Formula, Symmetry, System, Method, Result
Cl1 Te1 Y1, No. 59, -, r2SCAN+D4, energy above competing phases 30 meV/atom
Au1 I1, No. 67, -, r2SCAN, "hole mass in the heaviest direction 0.93 mₑ; density-of-states mass of the holes 0.56 mₑ; holes' distance to the next band at their edge 0.68 eV; holes' least distance to the next band, among the states near their edge 0.62 eV; greatest mass of either carrier in any direction 1.13 mₑ; greater of the two carriers' density-of-states masses 1.51 mₑ"
Be2 Cu1 Ir1, No. 225, -, PBEsol, energy of formation -0.39 eV per atom
F1 Li3 Pt2, No. 166, "wavelength: 633, thickness: 10", r2SCAN+rVV10, redness a* 0.00; yellowness b* 7; chroma C* 7; share of sunlight that a flat surface absorbs 41 %; share of daylight that a film 10 nm thick passes 61 %; width of the hyperbolic range of photon energy 1.45 eV